Calculated properties

A15 Nb3Sb, no spin
functional: r2SCAN
density: 9.03 g/cm³
cohesive energy: 5.82 eV/atom
states at Fermi level: 0.332 per eV per atom
measured: Nb3Sb (β-W, Pm-3n): density 9.126 g/cm³

intermetallic V2FeBe3 (No. 194)
functional: r2SCAN
formation energy: -0.15 eV/atom

intermetallic Pt7Zn (No. 225)
functional: r2SCAN
formation energy: -0.22 eV/atom

Ca3O2(OH)2 (R-3m)
functional: r²SCAN+rVV10
volume: 11.8 Å³/atom